[MACE-MPA-0 (machine-learned potential)] CaGeAs2O8 in C2/m: lowest zone-centre optic mode frequency (negative when imaginary) = 23.21 1/cm
[rigid-ion Morse (force field)] Mg2SiO4 in Fddd: total energy with respect to the Fd-3m structure = 145.3 meV/atom